Simulation summary

Calculations on C18H12N4 (space group P-1) (under 0.5 GPa pressure) with HISS yield a calculated direct gap Eg,dir of 2.540 eV.
With HSE06, we obtain for As5B6Sb (space group Pm) (ε_biax = -2% in the (100) plane) a calculated direct gap Eg,dir of 1.664 eV, a mh* (harmonic average over directions) of 0.238 m_0, a strain energy of 13.15 meV atom⁻¹ and an average in-plane normal stress (+ tensile, − compressive) of -7.578 GPa.
Calculations on Hg2Pb2Te5Zn (space group I-4m2) with B3PW91 yield a calculated direct gap Eg,dir of 1.526 eV.
With HSE06, we obtain for Cd3SeTe4Zn2 (space group Cm) (under 3 GPa pressure) a calculated direct gap Eg,dir of 1.707 eV and a mh* (harmonic average over directions) of 0.251 m_0.
With GLLB-SC, we obtain for AlGeTaO6 (space group P42nm) (+3% uniaxial strain along [001], other dimensions held) a calculated direct gap Eg,dir of 4.274 eV.
With HSE06, we obtain for CaNb2Se6 (space group C2/m) a calculated direct gap Eg,dir of 1.242 eV.
Calculations on Al3NP2 (space group P3m1) with LDA (remark: doubtful: the gap is so narrow that the bands may be crossed or inverted) yield a calculated direct gap Eg,dir of 0.090 eV.
With DD-r2SCANH, we obtain for Al8As3P5 (space group Amm2) a calculated direct gap Eg,dir of 2.440 eV.
With PBE0, we obtain for Br4C6O6Ru2 (space group C2/m) (under 8 GPa pressure) a calculated direct gap Eg,dir of 4.124 eV.
Calculations on CdHg3Se3Te3Zn2 (space group Cm) with HSE12s yield a calculated direct gap Eg,dir of 0.520 eV.
Calculations on Bi2O5S (space group P1) (under 5 GPa pressure) with HSE06 yield a calculated direct gap Eg,dir of 4.306 eV and a mh* (harmonic average over directions) of 1.191 m_0.
With MGGAC, we obtain for CaH6OsSr (space group F-43m) a calculated direct gap Eg,dir of 3.288 eV.
With PBEsol0, we obtain for CuLa3Se7Sn (space group P63) (ε_biax = +2% in the (0001) plane) a calculated direct gap Eg,dir of 3.042 eV.
Calculations on N2O5Zr4 (space group I4cm) with r2SCAN yield a calculated direct gap Eg,dir of 2.904 eV.
With HSE06+D3(BJ), we obtain for C6H7NO3 (space group P21/m) a calculated direct gap Eg,dir of 4.552 eV.
Calculations on Cd2HgS2Se (space group R3m) with HSE06 yield a calculated direct gap Eg,dir of 0.952 eV.
Calculations on C5H4N2O2 (space group P21/m) with r2SCANh yield a calculated direct gap Eg,dir of 3.999 eV.
With HSE06+D3, we obtain for CO2 (space group R-3c) (under 1 GPa pressure) a calculated direct gap Eg,dir of 8.577 eV and a median energy of optical transitions of 11.52 eV.
With HSE06+D3, we obtain for C4Br2F6Te (space group C2/c) (at 3 GPa) a calculated direct gap Eg,dir of 3.376 eV.
Calculations on Pb2LaTaO6 (space group C2/m) with SCAN yield a calculated direct gap Eg,dir of 2.329 eV.
With HSE06, we obtain for Cs4N8Sb3Ta (space group P-4) a calculated direct gap Eg,dir of 2.760 eV.
Calculations on CdO2Se2Sr2Zn (space group P3m1) with SCAN+rVV10 yield a calculated direct gap Eg,dir of 2.027 eV.
With GLLB-SC, we obtain for AlGaTe2 (space group Cm) (ε_biax = -3% in the (001) plane) a calculated direct gap Eg,dir of 2.382 eV.
With MGGAC, we obtain for AcAs2Li3 (space group P-3m1) a calculated direct gap Eg,dir of 1.616 eV.
With HSE06+D3, we obtain for POF (space group P21) a calculated direct gap Eg,dir of 5.609 eV.
With r2SCAN, we obtain for Br4CsInK2 (space group I4/mmm) a calculated direct gap Eg,dir of 2.967 eV.
Calculations on C7H6N2 (space group P21) (under 2 GPa pressure) with r2SCAN+D3(BJ) yield a calculated direct gap Eg,dir of 3.568 eV.
Calculations on CdTiSeO6 (space group P-31c) with DD-RSH-CAM yield a calculated direct gap Eg,dir of 4.915 eV.
Calculations on Cd3MgSe2Te2 (space group P3m1) with HSE06 yield a calculated direct gap Eg,dir of 1.362 eV.
Calculations on Pb2Se5Sn4Te (space group P3m1) with HSEsol yield a calculated direct gap Eg,dir of 0.320 eV.
With HSE06+D3, we obtain for S10SnTi4 (space group C2/m) (ε_biax = +3.6% in the (001) plane) a calculated direct gap Eg,dir of 1.123 eV, a strain energy of 11.97 meV atom⁻¹ and an average in-plane normal stress (+ tensile, − compressive) of 2.647 GPa.
With r2SCAN, we obtain for CH2ClI (space group Pna21) (-1% biaxial strain in the (001) plane) a calculated direct gap Eg,dir of 3.735 eV.